{"formula": "TiC (B1) at C richness 1", "xc": "Our DFT code (PBE, five facets)", "average surface energy γ_avg [J/m^2]": 1.64, "average surface stress f [N/m]": 3.69}
{"formula": "LuPt", "sg": "Pm3̄m, no. 221", "xc": "PBE", "volume per atom [A^3/atom]": 20}
{"formula": "Mn₂Cu₃Si", "sg": "P6₃/mmc, no. 194", "xc": "r2SCAN", "net magnetic moment μ [μ_B/atom]": 0.0}
{"formula": "RhZnGa", "sg": "Fdd2", "xc": "PBE", "formation energy per atom [eV per atom]": -0.5}
{"formula": "TiMoN₂", "sg": "R3̄m, no. 166", "xc": "r2SCAN+rVV10", "volume per atom [A^3/atom]": 10}
{"formula": "niobium-doped WSe₂ containing 20 mol% MoSe₂, with a dopant concentration of 10^20.65 cm⁻³, after growth in 10^−4 bar of hydrogen at 1100 °C and anion share 0.75 followed by annealing at 550 °C", "xc": "VASP (PBEsol with hybrid band edges)", "remark": "in holes, at the solubility limit", "log₁₀(doping limit/cm⁻³)": 20.83}
{"formula": "LaPd₃Se₄(211)", "sg": "Pm3̄n, no. 223", "xc": "r2SCAN+rVV10", "work function φ [eV]": 4.9}
{"formula": "BaPtSbH", "sg": "P3m1, no. 156", "xc": "r2SCAN+rVV10", "density [g cm⁻³]": 8.33, "crystal binding energy relative to isolated atoms [eV per atom]": 4.19, "electronic density of states at the Fermi level N(EF) [per eV per atom]": 0.39}
{"formula": "m-HfO₂ with 1 C, 1 F and 3 H added and 1 O removed (configuration 658150)", "xc": "Our DFT code (PBEsol)", "energy relative to the starting structure [eV]": -3.48}
{"formula": "Ge2ON2", "sg": "Cmc21", "xc": "HSE06", "formation energy per atom [eV per atom]": -0.6}
{"formula": "NiAs-type PtSn(112̄0)", "sg": "P6₃/mmc, no. 194", "xc": "PBE", "work function φ [eV]": 4.5}
{"formula": "Mg₁₀Pd₁₁Au₂", "sg": "I4/mmm, no. 139", "xc": "r2SCAN", "formation energy per atom [eV per atom]": -0.6}